Computed values

BiCu2Pd4O8 (I4/mmm, tetragonal) / DFT (r2SCAN) / heat of formation -0.75 eV/atom
SrLaFeO4 (I4mm, tetragonal) / r²SCAN+U / heat of formation -2.92 eV/atom
IrZnGa (Pmmm, orthorhombic) / DFT (r2SCAN) / heat of formation -0.41 eV/atom
NaRh2H7 (I4/mmm) / DFT (r2SCAN) / heat of formation -0.04 eV/atom
tetragonal Na3SbS4 (P-421c) / r²SCANh / heat of formation -0.96 eV/atom
Mn2Fe8C (Pmma, orthorhombic) / DFT (r2SCAN) / heat of formation 0.04 eV/atom
half-Heusler NaMgP (F-43m, cubic) / DFT (r2SCAN) / heat of formation -0.68 eV/atom
Mg(BF4)I (Cm) / DFT (r2SCAN) / heat of formation -2.78 eV/atom